TaSi2 (P6222), Cl trapped at a vacancy of Ta, Cl next to 5 Si and 1 Ta by DFT (r2SCAN) → shortest Cl-Si distance 2.23 Å, shortest Cl-Ta distance 2.59 Å, distance of Cl from the nearest ideal Ta site (a vacated one) 0.97 Å